Calculated properties

[DFT (PBE)] BeZnSe2 (space group P3m1), (11-20) slab, 5.8 Å film: average nearest-neighbour interatomic distance = 2.251 Å, film thickness t from the outermost nuclear positions = 4.309 Å, minimum distance between any two atoms = 2.161 Å
[DFT (PBEsol)] ordered In0.8Al0.2Sb (space group R3m), (11-20) slab, 6.8 Å film: average nearest-neighbour interatomic distance = 2.777 Å, film thickness t from the outermost nuclear positions = 5.203 Å, minimum distance between any two atoms = 2.648 Å
[DFT (PBE)] Hg2ZnTe3 (space group Imm2), (010) slab, 20.6 Å film: average nearest-neighbour interatomic distance = 2.739 Å, film thickness t from the outermost nuclear positions = 18.54 Å, minimum distance between any two atoms = 2.651 Å
[DFT (PBEsol)] PtGeO3 (space group Cc), (010) slab, 11.7 Å film: average nearest-neighbour interatomic distance = 1.891 Å, film thickness t from the outermost nuclear positions = 10.39 Å, minimum distance between any two atoms = 1.817 Å
[DFT (r2SCAN)] KNaTe (space group Pnma), (001) slab, 4.6 Å film: average nearest-neighbour interatomic distance = 3.128 Å, film thickness t from the outermost nuclear positions = 3.387 Å, minimum distance between any two atoms = 3.010 Å
[PBE+D3(BJ)] TaSe2 (space group P6_3/mmc), sheet, 4 layers: average nearest-neighbour interatomic distance = 2.596 Å, distance between the outermost atomic planes = 22.44 Å, mean interlayer d-spacing = 6.354 Å
[DFT (PBEsol)] gamma-TiCu (space group P4/nmm), (001) surface, 5.8 Å film: average nearest-neighbour interatomic distance = 2.551 Å, film thickness t from the outermost nuclear positions = 4.074 Å, minimum distance between any two atoms = 2.509 Å
[DFT (PBE)] ordered Mg0.6Zn0.4O (space group I4/mmm), (110) slab, 4.3 Å film: average nearest-neighbour interatomic distance = 2.124 Å, film thickness t from the outermost nuclear positions = 2.265 Å, minimum distance between any two atoms = 2.113 Å
[DFT (PBEsol)] ordered Cd0.5Zn0.5Se (space group R3m), (11-20) slab, 4.1 Å film: average nearest-neighbour interatomic distance = 2.420 Å, film thickness t from the outermost nuclear positions = 2.696 Å, minimum distance between any two atoms = 2.365 Å
[DFT (PBEsol)] CsFe2As2 (space group I4/mmm), (101) slab, 7.2 Å film: average nearest-neighbour interatomic distance = 2.545 Å, film thickness t from the outermost nuclear positions = 6.088 Å, minimum distance between any two atoms = 2.261 Å
[DFT (PBEsol)] TiSiGe (space group F222), (110) slab, 6.3 Å film: average nearest-neighbour interatomic distance = 2.447 Å, film thickness t from the outermost nuclear positions = 5.894 Å, minimum distance between any two atoms = 2.394 Å
[DFT (PBEsol)] orthorhombic ZnSiN2 (space group Pna2_1), (100) slab, 7.9 Å film: average nearest-neighbour interatomic distance = 1.746 Å, film thickness t from the outermost nuclear positions = 6.357 Å, minimum distance between any two atoms = 1.646 Å
[PBE+D3(BJ)] β-InSe (space group P6_3/mmc), sheet, 3 layers: average nearest-neighbour interatomic distance = 2.661 Å, distance between the outermost atomic planes = 22.13 Å, mean interlayer d-spacing = 8.375 Å
[DFT (PBEsol)] ordered NiGe0.5Si0.5 (space group Pmn2_1), (100) slab, 6.7 Å film: average nearest-neighbour interatomic distance = 2.276 Å, film thickness t from the outermost nuclear positions = 5.165 Å, minimum distance between any two atoms = 2.229 Å
[DFT (PBE)] Li2Mg (space group Cmcm), (100) slab, 9.8 Å film: average nearest-neighbour interatomic distance = 2.859 Å, film thickness t from the outermost nuclear positions = 7.354 Å, minimum distance between any two atoms = 2.792 Å
[DFT (PBEsol)] Cd2NF (space group R-3m), (11-20) surface, 5.2 Å film: average nearest-neighbour interatomic distance = 2.251 Å, film thickness t from the outermost nuclear positions = 3.348 Å, minimum distance between any two atoms = 2.165 Å
[DFT (r2SCAN)] NaCl-type YbS, (001) slab, 11.3 Å film (remark: doubtful): average nearest-neighbour interatomic distance = 2.741 Å, minimum distance between any two atoms = 2.702 Å
[DFT (PBEsol)] MoC (space group P63/mmc), (10-10) surface, 10.0 Å film: average nearest-neighbour interatomic distance = 2.133 Å, film thickness t from the outermost nuclear positions = 8.617 Å, minimum distance between any two atoms = 2.074 Å
[DFT (PBE)] Cd6S3TeSe2 (space group P31m), (10-10) slab, 19.5 Å film: average nearest-neighbour interatomic distance = 2.587 Å, film thickness t from the outermost nuclear positions = 18.00 Å, minimum distance between any two atoms = 2.465 Å
[rev-vdW-DF2] CrPCl (space group P3m1), sheet, 1 layer: average nearest-neighbour interatomic distance = 2.352 Å, distance between the outermost atomic planes = 2.602 Å, unit-cell edge length a = 3.471 Å
[PBE+D3(BJ)] ordered MoS0.5Se1.5 (space group Cm), sheet, 3 layers: average nearest-neighbour interatomic distance = 2.464 Å, distance between the outermost atomic planes = 15.96 Å, mean interlayer d-spacing = 6.282 Å
[DFT (PBEsol)] WMoSi4 (space group C2/m), (100) surface, 7.8 Å film: average nearest-neighbour interatomic distance = 2.533 Å, film thickness t from the outermost nuclear positions = 6.308 Å, minimum distance between any two atoms = 2.522 Å
[DFT (PBE)] LiCrSSe (space group R3m), (11-20) slab, 3.6 Å film: average nearest-neighbour interatomic distance = 2.349 Å, film thickness t from the outermost nuclear positions = 2.555 Å, minimum distance between any two atoms = 2.284 Å
[DFT (PBEsol)] SrCa2F6 (space group I4/mmm), (100) slab, 5.9 Å film: average nearest-neighbour interatomic distance = 2.335 Å, film thickness t from the outermost nuclear positions = 3.964 Å, minimum distance between any two atoms = 2.250 Å